Calculated properties

In₂LuLaO₆ (#155), lattice parameters set to LaBiIn₂O₆ values by HSE → calculated band-gap energy 3.97 eV
Al₄Cu₃LiO₈ (#5), (010) in-plane biaxial strain of -1.5% by GGA-PBE (remark: doubtful) → directionally averaged hole effective mass (harmonic mean) 5.463 m_e